DFT results

Bi₄GaAl₃Cd₄Te₄ in R3m
functional: DFT-PBEsol
calculated band-gap energy: 0.0 eV

GaInS₂ in P2₁/m
functional: hybrid DFT (HSE06)
calculated direct gap Eg,dir: 2.007 eV

Bi₃Ca₅O₁₂ in P6̄2m
functional: DFT (r2SCAN)
lattice constant a: 9.693 angstrom
cell length c: 3.401 angstrom

NbSc₂B₆ in P6/mmm
functional: MN15-L
near-Fermi-level density of states (DOS, window half-width ≈ 0.4 eV): 0.178 states/eV per atom

Sc3Ni8In in P3m1, neutral Sc vacancy (next to 12 Ni and 4 Sc), 36-atom cell, from the pure elements
functional: DFT (r2SCAN)
ΔEf: 2.6 eV

Ga₂Ag₂S₃Te in C2
functional: DFT (r2SCAN)
lattice constant a: 12.12 angstrom
lattice constant b: 5.799 angstrom
cell length c: 6.045 angstrom

MgZrIrAl in F-43m
functional: DFT (r2SCAN)
lattice constant a: 6.420 angstrom

Y5P4Sb in R-3m
functional: PET-OMat-S (machine-learned potential)
shear modulus (VRH average): 48.69 GPa
Hill-averaged Young's modulus: 120.6 GPa
C11: 134.7 GPa
C12: 40.60 GPa
C13: 52.27 GPa
C33: 131.0 GPa

Ti₄Bi₂O₁₁ in P1̄, substitutional S impurity at the O site (site 5 of 6), 1 in 22
functional: DFT-PBEsol
remark: doubtful: the cell isn't fully relaxed
substitutional energy: 4.1 eV

SnFrTe₃ in P1̄
functional: hybrid DFT (HSE06)
lattice constant a: 7.866 angstrom
lattice constant b: 8.634 angstrom
cell length c: 8.440 angstrom
volumetric mass density: 5.142 g/cm3
mean distance to the closest neighbouring atom: 2.980 angstrom
separation of the closest pair of atoms: 2.690 angstrom

rock-salt InAs in Fm3̄m, substitutional Si impurity at the In site, 12.5% Si
functional: DFT (r2SCAN)
lattice constant a: 5.635 angstrom
average bond length at the dopant site (6 nearest neighbors): 2.639 angstrom
lattice volume change on a per-atom basis: -2.667 %

HfFeMnSi₂ in I4̄m2, (100) slab, 3.7 Å film
functional: HLE17
near-Fermi-level density of states (DOS, window half-width ≈ 0.2 eV): 0.973 states/eV per atom
spin polarization ratio near the Fermi energy: -37.26 %
largest local spin magnetic moment μ_spin: 3.404 Bohr magnetons

In₂Ag₂Ca in Fmmm, substitutional Mg impurity at the In site (5-fold site), 1 in 12
functional: DFT (r2SCAN)
remark: doubtful: it includes the strain energy of another functional's geometry
substitutional energy: 0.4 eV

tetrataenite (FeNi), substitutional Ir impurity at the Fe site, 1 in 16
functional: DFT-PBEsol
near-Fermi-level density of states (DOS, window half-width ≈ 0.4 eV): 0.854 states/eV per atom
spin polarization ratio near the Fermi energy: -19.83 %
total magnetic moment per cell: 48.49 Bohr magnetons
largest local spin magnetic moment μ_spin: 2.666 Bohr magnetons

AlAuS₂ in P2/c
functional: PET-MAD-S 1.6 (machine-learned potential)
remark: without LO-TO splitting
highest optical phonon frequency at Γ: 455 cm-1

CrK₂FrO₄ in I4̄2m
functional: DFT-PBEsol
net magnetic moment μ: 0.1 Bohr magnetons per atom